Computed values

When ScLiS₂ in P3m1, No. 156 (+1.5% biaxial strain in the (0001) plane) is calculated with PBE+D3(BJ), the strain normal to the (0001) plane is -1.614 %.
When 15R-SiC (+0.5% biaxial strain in the (0001) plane) is calculated with r²SCAN, the hole mass (harmonic mean over directions) is 0.590 m_e, the energy relative to the unstrained cell is 0.993 meV/atom and the mean in-plane stress, positive in tension is 3.056 GPa. When unstrained SiC (4H, P63mc) is measured, the hole mass is 1 m_e (300 K).
When Bi5Sb3 in R3m (-1.6% uniaxial strain along [11-20]) is calculated with PBE, the volume is 35 Å³/atom.
When BaSnF6 in R-3 is calculated with MACE-MPA-0 (machine-learned potential) (remark: doubtful), the volume is 25 Å³/atom.